Simulation summary

| Crystal | Space group | Case | Functional | Remark | Result |
|---|---|---|---|---|---|
| cubic hafnium carbide HfC | Fm3̄m | Os_C, element-rich limits at μi = μi(pure element) or where a vacancy formation energy reaches zero, other compounds neglected | RPBE on r2SCAN geometries | not checked against measurements | solution energy (Hf-rich, Os from bulk Os) 6.44 eV; solution energy (C-rich, Os from bulk Os) 7.56 eV |
| tetragonal TiAl₃ intermetallic | I4/mmm | Nb_Ti, element-rich limits at μi = μi(pure element) or where a vacancy formation energy reaches zero, other compounds neglected | optB86b-vdW on r2SCAN geometries | not checked against measurements | solution energy (Ti-rich, Nb from bulk Nb) -0.08 eV; solution energy (Al-rich, Nb from bulk Nb) -1.69 eV |
| hexagonal tantalum nitride TaN | P6̄2m | V_Ta–P complex, minimum-energy Ta site, P bound to 3 N, vacancy formation energy included, P precursor PH₃ liberating H₂, Ta referenced to the pure element | DFT-r2SCAN | not checked against measurements | solution energy (without zero-point energy) 4.37 eV; solution energy (with zero-point energy) 4.20 eV |
| ZrN | Fm-3m | Bi on Zr's site, rich limits set by the pure elements or spontaneous vacancies, ignoring other compounds | RPBE on r2SCAN geometries | not checked against measurements | solution energy (Zr-rich, Bi from bulk Bi) 6.64 eV; solution energy (N-rich, Bi from bulk Bi) 4.67 eV |
| cubic niobium carbide NbC | Fm3̄m | Sc_Nb, element-rich limits at μi = μi(pure element) or where a vacancy formation energy reaches zero, other compounds neglected | optB86b-vdW on r2SCAN geometries | not checked against measurements | solution energy (Nb-rich, Sc from bulk Sc) -2.00 eV; solution energy (C-rich, Sc from bulk Sc) -2.13 eV |
| hexagonal tungsten carbide WC | P6̄m2 | Ir_C, element-rich limits at μi = μi(pure element) or where a vacancy formation energy reaches zero, other compounds neglected | optB86b-vdW on r2SCAN geometries | not checked against measurements | solution energy (W-rich, Ir from bulk Ir) 7.49 eV; solution energy (C-rich, Ir from bulk Ir) 7.98 eV |
| RuTi | Pm-3m | Sb on Ru's site | DFT-r2SCAN | not checked against measurements | solution energy (against bulk Sb and bulk Ru) 2.42 eV |
| orthorhombic nickel silicide Ni₂Si | Pnma | Bi_Si | DFT-r2SCAN | not checked against measurements | solution energy (against bulk Bi and bulk Si) 3.91 eV |
| cubic Cu | Fm3̄m | Y_Cu | DFT-r2SCAN | not checked against measurements | solution energy (against bulk Y) 0.86 eV |
| cubic Pd | Fm3̄m | I bound to a monovacancy, relative to the vacancy-free host, I adjacent to 12 Pd, HI as I source and H₂ as by-product | RPBE on rescaled r2SCAN geometries | not checked against measurements; run without spin, though r2SCAN would give the crystal moments | solution energy (without zero-point energy) 0.86 eV; solution energy (with zero-point energy from r2SCAN) 0.87 eV |
| an extra Rh atom in amorphous Al2SiO5 | - | charge 0, mean over cells' lowest sites | DD-PBE0 on r2SCAN geometries | not checked against measurements; a learned potential made the glass | solution energy (against a free Rh atom) -1.60 eV |
| hexagonal titanium boride TiB₂ | P6/mmm | Mnᵢ | RPBE on r2SCAN geometries | not checked against measurements; may not be converged with the cell's size | solution energy (against bulk Mn) 8.19 eV |
| cubic IrAl intermetallic | Pm3̄m | Arᵢ, preferred site, Ar with 4 Al and 2 Ir as neighbors, referenced to gas-phase Ar | PBEsol on rescaled r2SCAN geometries | not checked against measurements; the real crystal is probably full of vacancies, unlike this ideal one; the small cell strains the interstitial, raising its energy | solution energy (without zero-point energy) 14.02 eV; solution energy (with zero-point energy from r2SCAN) 14.08 eV |
| Ti2CN | I41/amd | interstitial F, most stable site, F takes a site of N and pushes that atom out, F next to 6 Ti and 2 C and 1 N, one N atom moved from its own site to a site of C, host C displaced off the lattice sites, F taken from F2 gas | RPBE on rescaled r2SCAN geometries | not checked against measurements; the lowest interstitial has a host atom off its site, which may take a high barrier to reach; in the undisturbed crystal it would dissolve less, bind to vacancies much more strongly and perhaps move faster | solution energy (without zero-point energy) 1.11 eV; solution energy (with zero-point energy from r2SCAN) 1.14 eV |
| hexagonal hafnium boride HfB₂ | P6/mmm | vanadium on the hafnium site | RPBE on r2SCAN geometries | not checked against measurements; may not be converged with the cell's size | solution energy (against bulk V and bulk Hf) 1.56 eV |
| aluminum | Fm-3m | Bi substitutional | RPBE on r2SCAN geometries | not checked against measurements | solution energy (against bulk Bi) 1.83 eV |
| TaSi2 | P6222 | Os on Si's site, rich limits set by the pure elements or spontaneous vacancies, ignoring other compounds | PBEsol on r2SCAN geometries | not checked against measurements | solution energy (Ta-rich, Os from bulk Os) 1.25 eV; solution energy (Si-rich, Os from bulk Os) 2.12 eV |
| cubic titanium nitride TiN | Fm3̄m | Rh_Ti | optB86b-vdW on r2SCAN geometries | not checked against measurements | solution energy (against bulk Rh and bulk Ti) 5.96 eV |
| TiTaN2 | I41/amd | Mn on N's site, an ordered alloy | DFT-r2SCAN | not checked against measurements | solution energy (against bulk Mn and N2) 6.38 eV |
| IrO2 | P42/mnm | Si on O's site | DFT-r2SCAN | not checked against measurements | solution energy (against bulk Si and O2) 3.18 eV |
| hexagonal niobium nitride NbN | P6̄m2 | Zn_Nb | RPBE on r2SCAN geometries | not checked against measurements | solution energy (against bulk Zn and bulk Nb) 3.86 eV |
| tetragonal molybdenum silicide MoSi₂ | I4/mmm | In_Mo, element-rich limits at μi = μi(pure element) or where a vacancy formation energy reaches zero, other compounds neglected | RPBE on r2SCAN geometries | not checked against measurements; may not be converged with the cell's size | solution energy (Mo-rich, In from bulk In) 5.32 eV; solution energy (Si-rich, In from bulk In) 3.94 eV |
| hexagonal Zr | P6₃/mmc | Mg_Zr | DFT-r2SCAN | not checked against measurements | solution energy (against bulk Mg) 0.12 eV |
| cubic PtAl₂ intermetallic | Fm3̄m | Zr_Pt | PBEsol on r2SCAN geometries | not checked against measurements | solution energy (against bulk Zr and bulk Pt) 4.30 eV |